Simulation summary

Q: What does GGA-PBEsol give for In₄AlBPAs₅ (space group Cm)?
A: The average of the 4 shortest interatomic distances from the B site is 2.194 Å.

Task: estimate the GGA-PBEsol result for AsGaB2N4 (space group Pm).
Answer: average of the 4 shortest interatomic distances from the B site 1.648 Å

Task: estimate the GGA-PBEsol result for InBAl₄N₆ (space group Cm).
Answer: average of the 4 shortest interatomic distances from the B site 1.690 Å

Q: What does DFT-LDA give for InBAl₂As₄ (space group Pm)?
A: The average of the 4 shortest interatomic distances from the B site is 2.157 Å.